At the rev-vdW-DF2 level, As substituting for one Ti atom at a depth of 1.3 Å in Al-terminated Al$_3$Ti(110) (As moves off-site on relaxation) shows a height h of As above the top atoms of the bare surface of 0.31 angstrom, an off-center displacement of As of 1.56 angstrom, a shortest As–Al distance of 2.72 angstrom, a Bader effective charge of As of -1.20 e and a maximum host-atom displacement of 0.24 angstrom.
At the rev-vdW-DF2 level, As in place of one Al atom 2.1 Å below the Al/Ni-terminated NiAl(110) surface shows a height h of As above the top atoms of the bare surface of -2.11 angstrom, an off-center displacement of As of 0.02 angstrom, a shortest As–Ni distance of 2.37 angstrom, a Bader effective charge of As of -0.27 e and a maximum host-atom displacement of 0.11 angstrom.